With transition-state theory on HSE06-D3(BJ)//r2SCAN+rVV10, we obtain for dicarbonyl(methylcyclopentadienyl)(nitrosyl)molybdenum adsorbed on a full inhibitor layer of (dimethylamino)trimethylsilane (bound by SiMe3(NMe2) + H* → SiC3H9* + C2H7N; 2.8 per nm²) on a-SiO2 slab with 4.1 surface OH per nm² (1.45 nm² cell, gas at 10 Pa) (remark: not checked against measurements; one patch of a glass that a learned potential made; the slab has a lower form; with estimated vibrations) a log10 of the equilibrium fractional coverage by the intact molecule at 250 °C, ignoring reactions of -8.6.
With transition-state theory on optB88-vdW//r2SCAN+rVV10, we obtain for trichloro(cyclopentadienyl)hafnium adsorbed on a full inhibitor layer of butanethiol (bound by BuSH + OH* → C4H9S* + H2O; 3.3 per nm²) on a-HfO2 slab with 6.7 surface OH per nm² (1.19 nm² cell, gas at 10 Pa) (remark: not checked against measurements; one patch of a glass that a learned potential made; with estimated vibrations) a log10 of the equilibrium fractional coverage by the intact molecule at 250 °C, ignoring reactions of -0.7.
With transition-state theory on r2SCAN+rVV10, we obtain for Mo(CO)6 adsorbed on a full inhibitor layer of acetic acid (bound by AcOH → C2H3O2* + ½ H2; 5.6 per nm²) on pristine TiN(100) (1.78 nm² cell, gas at 10 Pa) (remark: not checked against measurements; with estimated vibrations) a log10 of the equilibrium fractional coverage by the intact molecule at 250 °C, ignoring reactions of -8.5.